Calculated properties

LDA predicts that Na6Ca3Ge3Se2Br16 in P1 (far pair) has a computed widest gap in the density of states around E<sub>F</sub> of 1.552 eV and a computed gap between the highest occupied and lowest unoccupied levels of 1.552 eV.
rMS-RPBEl predicts that AlGa<sub>3</sub>P<sub>2</sub>Sb<sub>2</sub> in P3m1, trigonal has a computed electronic band gap of 0.00 eV.
SCAN+rVV10 predicts that a Hf<sub>W</sub> center in beta-tungsten trioxide in Pbcn, orthorhombic (1 in 8) (remark: doubtful: the k-mesh, or the interpolation on it, may be too coarse) has a computed widest gap in the density of states around E<sub>F</sub> of 1.826 eV. Experiment gives undoped WO3 (phase not stated) a band gap of 2.8 eV (orthorhombic).
PBEsol gives a Te<sub>Mo</sub> center in rocksaline MoMgN<sub>2</sub> (1 in 8) a computed gap between the highest occupied and lowest unoccupied levels of 0.000 eV.
PET-OMat-S (machine-learned potential) gives In<sub>3</sub>AgAu<sub>2</sub>Ca<sub>3</sub> (10-10) in P-62m, hexagonal (6.8 Å film) a specific surface energy of 0.74 J m⁻².
TASK gives a neutral V<sub>Ga</sub> center (5-fold site) in Ga<sub>2</sub>Sc<sub>5</sub>YN<sub>8</sub> in Cm, monoclinic (48-atom cell) a computed widest gap in the density of states around E<sub>F</sub> of 1.668 eV and a computed gap between the highest occupied and lowest unoccupied levels of 0.000 eV.
PBEsol gives Hf substituting for Ca in cubic CaSiO3 perovskite in Pm-3m (1 in 8) (remark: doubtful: the cell's symmetry or starting geometry may have kept it from a lower structure) a substitution energy of 6.32 eV.
rMS-RPBEl gives a neutral Pd-on-S antisite in PdBiS in P213 (24-atom cell) an electronic density of states near the Fermi level (within about 0.4 eV) of 0.402 states/eV per atom.
LDA gives a neutral V<sub>Zn</sub> center in ZnCd<sub>2</sub>MgO<sub>4</sub> in P2/m, monoclinic (32-atom cell) a computed widest gap in the density of states around E<sub>F</sub> of 0.795 eV and a computed gap between the highest occupied and lowest unoccupied levels of 0.000 eV.
r²SCAN gives HfNbO4 in P-42_1m a lattice parameter a of 4.822 Å and a lattice constant c of 6.314 Å.
r²SCAN gives a neutral Nb-on-Ta antisite in Li2TaNbO6 in Pmm2 (40-atom cell) a mean radial displacement of the defect's first coordination shell (positive outward) of 0.001 Å and a largest atomic shift in the host crystal of 0.013 Å.
r²SCAN predicts that OsK<sub>2</sub>RbO<sub>4</sub> (1 0 0) in I-4m2, tetragonal (6.3 Å film) has a net magnetic moment μ of 0.12 μB/atom.
HSE06 gives a neutral Pd vacancy (site 1 of 5) in CrPd14Ag in P4/mmm (32-atom cell) (remark: doubtful) a total spin moment per cell of 0.852 Bohr magnetons.
r2SCAN+D3(BJ) gives a Sb<sub>S</sub> center (site 1 of 6) in MoWNbS<sub>6</sub> in P3m1, trigonal (1 in 24) a lattice parameter a of 3.204 Å, a lattice constant c of 18.74 Å, an average bond length at the dopant site (3 nearest neighbors) of 2.919 Å and a ΔV/V (per-atom volumes) of 1.503 %.
HSE06 gives GaIn<sub>6</sub>Mg<sub>5</sub> (0 0 1) in Immm, orthorhombic (20.2 Å film) a WF of 3.97 eV.
PBEsol gives AgAuTa (1 1 0) in P4/nmm, tetragonal (6.0 Å film) a WF of 4.59 eV.
HSE12s predicts that WNb in Amm2, orthorhombic (remark: doubtful) has an electronic density of states near the Fermi level (within about 0.2 eV) of 0.719 states/eV per atom.
SCAN+rVV10 predicts that AgNi<sub>2</sub>Si (1 1 0) in P4/mmm, tetragonal (9.7 Å film) has a computed electronic band gap of 0.00 eV.
HSE06 gives a Na<sub>Ba</sub> center in RuLaBa<sub>2</sub>O<sub>6</sub> in P-1, triclinic (1 in 6) (remark: not the ground state) a computed gap between the highest occupied and lowest unoccupied levels of 0.683 eV, a total spin moment per cell of 8 Bohr magnetons and a largest single-site spin moment (m<sub>max</sub>) of 2.176 Bohr magnetons.
LDA predicts that a neutral F<sub>i</sub> center in Cs<sub>2</sub>As<sub>3</sub> in Fmmm, orthorhombic (30-atom cell, Cs-rich) (remark: doubtful: it includes the strain energy of another functional's geometry) has a formation energy of -3.66 eV.
HSE06 predicts that the (001) surface of CaSe2O5 in C2/c (8.0 Å film) has a specific surface energy of 0.20 J m⁻².
MACE-MPA-0 (machine-learned potential) gives Mg2Hf2Pt3 in R-3m a cell volume per atom of 19.2 Å^3/atom.
r²SCAN gives a neutral V<sub>In</sub> center in InZnAg in P3m1, trigonal (27-atom cell) a mean radial displacement of the defect's first coordination shell (positive outward) of -0.012 Å and a largest atomic shift in the host crystal of 0.270 Å.
HSE06 predicts that VLuO<sub>3</sub> perovskite (1 0 0) (11.1 Å film) has an electron affinity (EA) of 2.42 eV.
r²SCAN predicts that ZnCa<sub>4</sub>O<sub>5</sub> (1 0 0) in I4, tetragonal (11.0 Å film) has an electron affinity (EA) of 1.24 eV.
LDA gives the (100) surface of NiPS in Pca21 (10.9 Å film) a WF of 5.25 eV.
GW (G0W0 from HSE06) predicts that Cs2HfCl5I in I4mm has a computed electronic band gap of 5.95 eV.
HSE06 predicts that a (111)-oriented film of Pd<sub>3</sub>V (about 11 Å thick) (remark: doubtful) has a WF of 4.58 eV.
r2SCAN+D3(BJ)+SOC predicts that Ge<sub>2</sub>Si<sub>5</sub>C (0 1 0) in Cm, monoclinic (9.2 Å film) (remark: doubtful: it includes the strain energy of another functional's geometry) has a specific surface energy of 1.12 J m⁻².
PBEsol gives a neutral Ni-on-Bi antisite in NiPtBi2O8 in P2/m (24-atom cell) an electronic density of states near the Fermi level (within about 0.4 eV) of 0.572 states/eV per atom, a spin polarisation near the Fermi level of -15.93 %, a total spin moment per cell of 3.192 Bohr magnetons and a largest single-site spin moment (m<sub>max</sub>) of 1.035 Bohr magnetons.
r2SCAN+SOC predicts that a neutral H interstitial in La2Ir2Ni in C2/m (30-atom cell) has an electronic density of states near the Fermi level (within about 0.4 eV) of 0.597 states/eV per atom.
r2SCAN+D3(BJ) predicts that a nanosheet of Sn<sub>3</sub>HfS<sub>5</sub>Se<sub>3</sub> in Pm, monoclinic (1 layer) has an E<sub>vac</sub> − E<sub>VBM</sub> of 6.33 eV.